First-principles data

formula; symmetry; case; method; remark; result
non-crystalline Al₃O₃N; -; one Kr atom, at one cell's bottleneck, in a ring of 5 Al, 2 N and 3 O atoms, centred 1.84 Å from the nearest atom of the undisturbed glass, closest contact Kr to N 2.47 Å; rev-vdW-DF2 on r²SCAN+rVV10 geometries; "not checked against measurements; a learned potential made the glass; bonds of the glass change; a lower path may be missing"; "barrier to permeation (highest point of the easiest path through the glass, relative to the free gas) 6.82 eV; barrier to diffusion (highest point of the easiest path through the glass, relative to the lowest site) 3.60 eV"
ZrO₂ + 12.5 at.% Ga (cation basis), orthorhombic Pbca, antipolar, with 3.12% of O sites empty to balance the dopant charge; -; +2% biaxial strain relative to the polar phase's (001) plane, lowest-energy orientation for this phase, one Zr₂₈Ga₄O₆₂ SQS cell; LDA; not checked against measurements; "shortest edge of the pseudocubic cell 4.874 Å; middle edge of the pseudocubic cell 5.103 Å; longest edge of the pseudocubic cell 5.295 Å"
the gas-phase protolysis VOCl3 + HN(CH3)2 → VO(N(CH3)2)Cl2 + HCl; -; -; transition-state theory with Eckart tunneling on ωB97M-V//ωB97X-D3(BJ); this method missed its lab check on rates; "log10 of the rate constant in cm³ molecule⁻¹ s⁻¹ (100 °C, high-pressure limit) -19.6; log10 of the rate constant in cm³ molecule⁻¹ s⁻¹ (200 °C, high-pressure limit) -18.5; log10 of the rate constant in cm³ molecule⁻¹ s⁻¹ (300 °C, high-pressure limit) -17.8; log10 of the rate constant in cm³ molecule⁻¹ s⁻¹ (400 °C, high-pressure limit) -17.2"
the aqueous cleavage of the Si-N bond of Si(NH2)3-NH2 (a cluster model of silicon nitride) by water; -; 2 further explicit waters, in pure water, associative path; DLPNO-CCSD(T)/CBS//B3LYP-D4 plus ωB97M-V/SMD solvation; this method missed its lab check; "Gibbs energy of the reactant complex relative to the separated reactants (25 °C) 19.9 kJ/mol; Gibbs energy of the first transition state relative to the separated reactants (Si-O forms, 25 °C) 89.5 kJ/mol; Gibbs energy of the intermediate relative to the separated reactants (adduct, 25 °C) -0.4 kJ/mol; Gibbs energy of the second transition state relative to the separated reactants (Si-N breaks, 25 °C) 4.0 kJ/mol; Gibbs energy of the product complex relative to the separated reactants (25 °C) -41.8 kJ/mol"
Si(100)-(2×1):H (one H per dimer atom); -; reaction Si-H* + Si(NMe2)4 → Si-Si(NMe2)3* + HNMe2 (ligand exchange on a hydrogen-ended surface), simulation cell of area 1.18 nm²; r²SCAN+rVV10; its k-points omit Γ, so the gap may be too wide; "highest occupied level of the slab (before the step, relative to vacuum) -5.26 eV; lowest unoccupied level of the slab (before the step, relative to vacuum) -3.56 eV; highest occupied level of the slab (after the step, with any gaseous product gone, relative to vacuum) -4.69 eV; lowest unoccupied level of the slab (after the step, with any gaseous product gone, relative to vacuum) -3.00 eV"
the reaction Ir(cyclo[CH2CH2CHCHCH2CHCHCH])* → Ir* + cyclo[CH2CH2CHCHCH2CHCHCH]* on Ir(100); -; -; optB88-vdW//rev-vdW-DF2; "the same calculation in rev-vdW-DF2 missed its lab check; DFT didn't follow the whole path"; activation barrier from the adsorbed reactant 1.04 eV
N₂O(ads) → NO(ads) + N(ads) on Ru(0001) at a C₂H₅ precoverage of 4.9 nm⁻²; -; A = 1.02 nm²; optB88-vdW//rev-vdW-DF2; "the same calculation in rev-vdW-DF2 missed its lab check on clean surfaces' barriers; the layer has a lower arrangement that the search missed; the layer rearranges into a higher form than its reference, and a lower one may exist; the search may have missed a lower arrangement of the layer"; "activation barrier from the adsorbed reactant 0.07 eV; reverse activation barrier from the separately adsorbed products 2.28 eV; energy of the transition state less that on the clean surface, both relative to the gas -0.05 eV"
a-InZnO (In:Zn = 2:1); -; "O atom (of a hydroxyl; neighbours In at 2.14 Å (which has 5 O), In at 2.24 Å (6 O); H at 0.992 Å; 0.99 Å from the defect) at two interstitial H from a split H2 (charge 0; as one H on metal and a hydroxyl; the metals nearest to either H are Zn at 1.6 Å, Zn at 1.7 Å, In at 2.6 Å, Zn at 2.6 Å and In at 2.6 Å)"; r²SCAN ΔSCF; a learned potential made the glass; core-level O 1s binding-energy shift (relative to its element's mean in the defect-free film) 1.17 eV
gaseous SbH(tBu)2; -; name: bis(tert-butyl)hydridoantimony; B2GP-PLYP-D3(BJ)//ωB97X-D3(BJ); "not checked against measurements; the ion is at best metastable"; "adiabatic electron affinity -0.42 eV; anion vertical detachment energy 0.50 eV"
Al₃Ti (titanium trialuminide); I4/mmm, #139; free-standing 0.46 nm diameter [100] nanowire, D0₂₂ phase, 4 atoms per 1D cell, Al₃Ti, 300 K, j ∥ wire axis; PBEsol on rescaled r²SCAN geometries; "not checked against measurements; functionals differ widely on its moments; very sensitive to the Fermi level"; "ballistic conductance (Fermi level shifted by -0.2 eV) 3.93 G₀; ballistic conductance (Fermi level shifted by +0.1 eV) 1.96 G₀; ballistic conductance (Fermi level shifted by +0.2 eV) 1.15 G₀"
amorphous In-Ga-Zn oxide (In:Ga:Zn = 4:1:1); -; "O atom (neighbours Ga at 1.83 Å (which has 4 O), Zn at 2.02 Å (4 O), In at 2.09 Å (5 O); 2.58 Å from the defect) at an O vacancy (charge +2; the missing O was bonded to 2 In, 1 Ga and 1 Zn; nearest metals Zn at 2.2 Å, Ga at 2.3 Å, In at 2.5 Å, In at 2.5 Å and Ga at 3.2 Å)"; LAK ΔSCF on r²SCAN geometries; "not checked against measurements; a learned potential made the glass; includes a lasting rearrangement of the glass; without the cell's charged background, about 0.2 eV higher per unit of positive charge"; core-level O 1s binding-energy shift (relative to its element's mean in the defect-free film) 0.45 eV
alpha-alumina; -; point defect Ir(Al), charge +2, spin 1, about C1 symmetry, nucleus: O with 1 Ir at 1.87 Å and 3 Al at 1.92 to 2.12 Å, 1.87 Å from the atom with the most spin; DD-PBE0 on HSE06 geometries; -; "isotropic ¹⁷O hyperfine coupling a -12.0 MHz; axial ¹⁷O hyperfine coupling b (A∥ = a + 2b) 11.0 MHz; quadrupole coupling eQVzz/h of ¹⁷O -3.93 MHz; net spin on the atom (in its Voronoi cell) 0.245 electrons"